Compound; Symmetry; Case; Method; Result
antifluorite Na2Se; Fm-3m; at 1 GPa; GW (G₀W₀@PBEsol); calculated band gap 3.78 eV
ordered Cd0.5Zn0.5S; P-4m2; at 2 GPa; HSE06@PBE; calculated smallest direct gap 2.609 eV